Relaxed structures from a DFT study of these cases:
- solid Er(C5H4SiMe3)3 (C5H4SiMe3 has SMILES C[Si](C)(C)c1cc[cH-]c1); molecular crystal, an ordered model of a disordered crystal
- gaseous Er(C5H4SiMe3)3 (C5H4SiMe3 has SMILES C[Si](C)(C)c1cc[cH-]c1); an ordered model of a disordered crystal

They can include metastable forms, forms that only their symmetry keeps from distorting, and reference structures, such as a clean host or a free molecule. Many lattices were held, and may come from another functional.

The crystal (ErSi3C24H39), relaxed in rev-vdW-DF2 with the lattice free:
{"group": "Pbca", "cell": {"a": 8.116, "b": 22.024, "c": 28.611}, "sites": [["C", "8c", 0.0324, 0.5885, 0.0112], ["C", "8c", 0.0562, 0.7213, 0.2898], ["C", "8c", 0.0565, 0.5833, 0.3548], ["C", "8c", 0.0592, 0.065, 0.6887], ["C", "8c", 0.0658, 0.0974, 0.3517], ["C", "8c", 0.0729, 0.5831, 0.6842], ["C", "8c", 0.0761, 0.7158, 0.7832], ["C", "8c", 0.0923, 0.0902, 0.01], ["C", "8c", 0.1374, 0.7309, 0.9679], ["C", "8c", 0.1497, 0.203, 0.9197], ["C", "8c", 0.1566, 0.2332, 0.4203], ["C", "8c", 0.1835, 0.2466, 0.3141], ["C", "8c", 0.1927, 0.1903, 0.5811], ["C", "8c", 0.2042, 0.6968, 0.3101], ["C", "8c", 0.2045, 0.2458, 0.0799], ["C", "8c", 0.2088, 0.7156, 0.4493], ["C", "8c", 0.2113, 0.1698, 0.6284], ["C", "8c", 0.2214, 0.6793, 0.9492], ["C", "8c", 0.2316, 0.2253, 0.1266], ["C", "8c", 0.2323, 0.5425, 0.9242], ["C", "8c", 0.2368, 0.6997, 0.7991], ["C", "8c", 0.24, 0.223, 0.6559], ["C", "8c", 0.2406, 0.5736, 0.2618], ["C", "8c", 0.2453, 0.0373, 0.5968], ["Er", "8c", 0.0731, 0.7318, 0.8754], ["H", "8c", 0.0158, 0.1854, 0.7314], ["H", "8c", 0.0195, 0.6029, 0.5096], ["H", "8c", 0.0231, 0.6265, 0.0362], ["H", "8c", 0.0343, 0.7296, 0.9923], ["H", "8c", 0.0371, 0.0916, 0.8375], ["H", "8c", 0.0389, 0.6213, 0.1647], ["H", "8c", 0.0397, 0.0484, 0.3505], ["H", "8c", 0.0456, 0.5463, 0.0315], ["H", "8c", 0.052, 0.6032, 0.3902], ["H", "8c", 0.0544, 0.1956, 0.2191], ["H", "8c", 0.0572, 0.1763, 0.9011], ["H", "8c", 0.0583, 0.2442, 0.3276], ["H", "8c", 0.0605, 0.5378, 0.7003], ["H", "8c", 0.062, 0.0931, 0.1625], ["H", "8c", 0.0648, 0.5721, 0.8261], ["H", "8c", 0.0654, 0.0902, 0.7219], ["H", "8c", 0.0659, 0.5337, 0.3591], ["H", "8c", 0.0709, 0.1104, 0.3888], ["H", "8c", 0.072, 0.0165, 0.6975], ["H", "8c", 0.0732, 0.2031, 0.4018], ["H", "8c", 0.0746, 0.6172, 0.7124], ["H", "8c", 0.079, 0.0428, 0.0218], ["H", "8c", 0.0849, 0.0861, 0.5081], ["H", "8c", 0.0987, 0.1192, 0.0414], ["H", "8c", 0.1267, 0.5439, 0.9001], ["H", "8c", 0.1269, 0.5822, 0.2418], ["H", "8c", 0.1338, 0.0393, 0.5749], ["H", "8c", 0.1487, 0.5493, 0.5744], ["H", "8c", 0.1549, 0.0893, 0.2404], ["H", "8c", 0.1553, 0.0507, 0.9034], ["H", "8c", 0.1719, 0.6692, 0.4576], ["H", "8c", 0.1736, 0.1614, 0.5507], ["H", "8c", 0.1974, 0.2176, 0.0487], ["H", "8c", 0.2095, 0.1543, 0.7983], ["H", "8c", 0.2383, 0.0102, 0.1081], ["H", "8c", 0.239, 0.724, 0.6936], ["H", "8c", 0.2411, 0.0041, 0.4383], ["H", "8c", 0.2467, 0.0241, 0.2665], ["H", "8c", 0.2476, 0.1782, 0.1374], ["Si", "8c", 0.2179, 0.6002, 0.9726], ["Si", "8c", 0.2321, 0.0893, 0.6488], ["Si", "8c", 0.2358, 0.6138, 0.3201]]}

A free molecule (24 C, 1 Er, 39 H and 3 Si atoms), relaxed in rev-vdW-DF2:
67
pbc="F F F"
H -0.706 -2.829 0.508
H -0.825 -4.199 1.633
H 0.708 -3.311 1.475
H -0.505 -3.663 4.731
H -0.416 -1.988 5.334
H 0.951 -2.68 4.434
H -3.044 -1.276 3.9
H -3.185 -2.933 3.268
H -3.259 -1.552 2.154
H 5.435 2.249 0.173
H 4.276 2.679 1.452
H 5.085 3.959 0.526
H 4.746 2.751 -2.836
H 4.389 4.462 -2.479
H 3.173 3.445 -3.287
H 2.358 5.22 -0.324
H 1.504 3.991 0.636
H 1.11 4.212 -1.086
H -4.57 -0.846 -3.195
H -4.171 -2.442 -3.885
H -3.185 -1.015 -4.295
H -0.703 -2.596 -3.449
H -1.687 -3.972 -2.918
H -0.514 -3.241 -1.799
H -3.03 -2.982 0.21
H -4.089 -3.615 -1.067
H -4.45 -2.045 -0.317
H -0.261 3.036 2.197
H 2.225 1.975 2.186
H 2.232 -2.058 -0.275
H 0.983 -1.312 -2.553
H -0.882 2.941 -1.95
H -2.26 2.665 0.36
H -2.017 1.027 2.509
H 1.99 -0.691 2.48
H 3.436 0.116 0.755
H 1.414 1.319 -2.912
H -0.836 0.551 -3.177
H -3.052 0.099 0.548
C -0.389 -3.195 1.498
C -0.149 -2.647 4.494
C -2.767 -1.935 3.061
C 4.635 2.956 0.449
C 3.958 3.448 -2.513
C 1.935 4.202 -0.355
C -3.74 -1.511 -3.483
C -1.248 -3.016 -2.588
C -3.631 -2.696 -0.665
C -0.017 1.977 2.276
C 1.295 1.418 2.274
C 2.196 -1.048 -0.683
C 1.541 -0.656 -1.89
C -1.315 2.016 -1.569
C -2.05 1.873 -0.356
C -0.936 0.92 2.459
C 1.168 0.021 2.431
C 2.842 0.092 -0.156
C 1.771 0.723 -2.074
C -1.304 0.76 -2.217
C -2.454 0.524 -0.256
C -0.223 -0.315 2.522
C 2.559 1.22 -0.983
C -1.984 -0.197 -1.407
Si -0.896 -2.018 2.885
Si 3.262 2.947 -0.838
Si -2.617 -1.855 -2.01
Er 0.19 0.545 0.033

A free molecule (24 C, 1 Er, 39 H and 3 Si atoms), relaxed in rev-vdW-DF2:
67
pbc="F F F"
H 2.531 0.897 1.141
H 4.235 1.36 0.949
H 3.66 -0.196 0.308
H 5.366 1.795 -1.977
H 4.247 1.806 -3.366
H 4.606 0.281 -2.525
H 2.514 3.971 -2.019
H 3.599 4.005 -0.61
H 1.857 3.751 -0.379
H -1.023 -5.29 -2.379
H -0.964 -3.862 -3.438
H -2.39 -4.92 -3.458
H -3 -5.389 0.049
H -4.363 -5.01 -1.036
H -4.053 -4 0.396
H -4.292 -2.531 -2.83
H -2.901 -1.425 -2.846
H -3.981 -1.483 -1.431
H -0.427 3.159 5.318
H -1.699 2.049 4.745
H -1.526 3.655 4.003
H 0.455 -0.096 4.344
H 1.734 1.04 4.813
H 1.852 0.165 3.269
H 2.208 3.084 1.943
H 1.959 3.82 3.54
H 0.92 4.291 2.178
H -1.603 0.708 -3.324
H -0.301 -1.661 -3.296
H 2.014 -2.168 0.781
H 0.101 -1.562 2.591
H -3.603 0.232 0.337
H -2.489 2.167 -1.19
H 0.006 2.551 -2.216
H 2.104 -1.271 -2.151
H 0.797 -3.137 -1.414
H -2.288 -2.158 1.503
H -2.114 -0.027 2.559
H -0.311 3.084 0.098
C 3.388 0.863 0.448
C 4.436 1.36 -2.377
C 2.708 3.515 -1.035
C -1.626 -4.471 -2.802
C -3.568 -4.568 -0.415
C -3.494 -2.097 -2.206
C -0.965 2.805 4.423
C 1.151 0.665 3.956
C 1.439 3.439 2.645
C -0.611 0.527 -2.91
C 0.076 -0.721 -2.897
C 0.939 -2.268 0.633
C -0.07 -1.954 1.592
C -2.692 0.785 0.567
C -2.111 1.812 -0.234
C 0.244 1.497 -2.343
C 1.338 -0.512 -2.3
C 0.297 -2.794 -0.51
C -1.32 -2.269 1.018
C -1.914 0.661 1.739
C -0.964 2.284 0.441
C 1.453 0.866 -1.922
C -1.116 -2.767 -0.312
C -0.811 1.564 1.675
Si 2.987 1.663 -1.215
Si -2.439 -3.462 -1.437
Si 0.223 2.093 3.146
Er -0.415 -0.199 -0.348
